{"formula": "LiScTaCoCu2Al3", "sg": "No. 6", "case": "(001) in-plane biaxial strain of -1.6%", "xc": "DFT-r2SCAN", "volume [Å³/atom]": 14.8}